At the r2SCAN-D4//ωB97X-D3(BJ) level, the gas-phase reaction e + ReOF3 → ReOF2 + F⁺ + 2e (remark: not checked against measurements) shows a thermochemical threshold energy at 0 K of 21.87 eV.

According to PBE0-D3(BJ)//ωB97X-D3(BJ), the gas-phase dissociative ionization e⁻ + InCl2(NH3) → InCl(NH3) + Cl⁺ + 2 e⁻ (remark: not checked against measurements) has a thermochemical threshold energy at 0 K of 15.32 eV.